Calculated properties

With r2SCAN, we obtain for Ga2AlPSb2 (space group P3m1) (-2% biaxial strain in the (10-10) plane) a D(E) averaged from about 0.2 eV below to about 0.2 eV above E_F of 0.025 states/eV per atom, a strain energy of 8.720 meV per atom and a direction-averaged in-plane stress σ_ip (positive for tension) of -2.735 GPa.